DFT results

| formula | space group | case | theory | remark | result |
|---|---|---|---|---|---|
| RhSr2O4 | #139 | single cobalt impurity atom | r2SCAN meta-GGA | it replaces Rh; with a chemical potential of -1.28 eV for the replaced atom | heat of solution from its element -2.13 eV |
| NbLi4KO5 | #2 | oxygen monovacancy (V_{O}), crystallographic site 2i, (x, y, z) = (0.42, 0.71, 0.87) | HSE06 hybrid DFT | - | transition level above valence band (+2/+1) 3.28 eV; transition level below conduction band (+2/+1) 2.31 eV; transition level above valence band (+1/0) 3.49 eV; transition level below conduction band (+1/0) 2.10 eV; transition level above valence band (0/-1) 4.85 eV; transition level below conduction band (0/-1) 0.75 eV |
| Be2CdSe3 | #43 | substitutional lithium on the beryllium site (Li_{Be}), under growth conditions most conducive to the defect, on the 8a site at (0, 0, 0.5) | r2SCAN with HSE06 band edges | further charges may be stable | formation energy with Fermi level in mid gap -0.71 eV |
| (01-12) SnZnF6 surface | #148 | terminated by half a plane of F, with 2 F and ZnSn beneath | r2SCAN meta-GGA | - | outer atoms move out from slab middle (F) 0.06 Å |
| (010) AlTlI4 surface | #14 | terminated by I (out of AlI2), with I, AlI (out of AlI2) and I beneath | r2SCAN+rVV10 | - | surface energy 0.12 J/m² |
| M-type TaHoO4 | - | holmium monovacancy (V_{Ho}), in the growth regime where the defect forms most readily | r2SCAN with HSE06 band edges | - | formation energy with Fermi level at valence band top (charge +2) 3.73 eV; formation energy with Fermi level at valence band top (charge -1) 7.78 eV; formation energy with Fermi level at valence band top (charge -2) 9.03 eV; formation energy with Fermi level at valence band top (charge -3) 10.40 eV |
| Gd2.167Y0.833GaO6 | #36 | randomly mixed alloy | r2SCAN meta-GGA | - | mixing energy 1.3 meV/atom; interaction parameter 0.021 eV per shared site; density 7.04 g/cm³; volume above Vegard's law 0.0 % |
| Bi3TaO7 | P-1 | interstitial H | HSE06 hybrid DFT | further charges may be stable | transition level above valence band (+1/-1) 2.80 eV; transition level below conduction band (+1/-1) 0.93 eV |